First-principles data

V<sub>2</sub>W<sub>4</sub>Mo<sub>3</sub> (P-3m1) by DFT (r2SCAN) -> ΔE<sub>f</sub> -0.1 eV per atom